Simulation summary

At the DFT (r2SCAN) level, ScTiO2(BO3) (Cc) shows a K<sub>0</sub> of 177 GPa.